First-principles data

DFT (r2SCAN) predicts that TaMo5 (C2/m) has a ρ_calc of 11.44 g cm⁻³, a mean nearest-neighbour (NN) spacing of 2.734 Å, a unit cell dimension a of 9.521 Å, a b-axis length of 4.489 Å, a length of lattice vector c of 5.490 Å and a conventional-cell β of 125.2 °.
DFT (r2SCAN) gives Ca3Hg2P4 (C2/m) a ρ_calc of 5.354 g cm⁻³, a mean nearest-neighbour (NN) spacing of 2.629 Å, a unit cell dimension a of 15.45 Å, a b-axis length of 4.260 Å, a length of lattice vector c of 6.605 Å and a conventional-cell β of 113.0 °.
DFT (r2SCAN) gives Cu3AsO2Se2 (C2) a ρ_calc of 5.894 g cm⁻³, a mean nearest-neighbour (NN) spacing of 1.994 Å, a unit cell dimension a of 12.54 Å, a b-axis length of 5.467 Å, a length of lattice vector c of 3.919 Å and a conventional-cell β of 107.2 °.
DFT (r2SCAN) gives K2SnWO6 (Fm-3m) a ρ_calc of 6.228 g cm⁻³, a mean nearest-neighbour (NN) spacing of 2.119 Å, a unit cell dimension a of 7.981 Å and an average distance from the Sn site to its 6 nearest neighbors of 2.065 Å.
DFT (r2SCAN) predicts that Sr2Ir2Zn3Cd (Pm) has a ρ_calc of 7.754 g cm⁻³, a mean nearest-neighbour (NN) spacing of 2.668 Å, a unit cell dimension a of 5.961 Å, a b-axis length of 4.396 Å, a length of lattice vector c of 7.514 Å and a conventional-cell β of 109.3 °.
hybrid DFT (HSE06) gives SnGeHfO6 (P312) a ρ_calc of 7.731 g cm⁻³, a mean nearest-neighbour (NN) spacing of 1.947 Å, a unit cell dimension a of 5.093 Å, a length of lattice vector c of 4.455 Å and an average distance from the Hf site to its 6 nearest neighbors of 2.060 Å.
DFT (r2SCAN) predicts that Sc2IrAg (Fm-3m) has a ρ_calc of 9.017 g cm⁻³, a mean nearest-neighbour (NN) spacing of 2.857 Å, a unit cell dimension a of 6.598 Å and an average distance from the Ag site to its 8 nearest neighbors of 2.857 Å.
DFT (r2SCAN) predicts that KAgPtF6 (P312) has a ρ_calc of 4.773 g cm⁻³, a mean nearest-neighbour (NN) spacing of 2.082 Å, a unit cell dimension a of 5.994 Å, a length of lattice vector c of 5.100 Å and an average distance from the K site to its 6 nearest neighbors of 2.668 Å.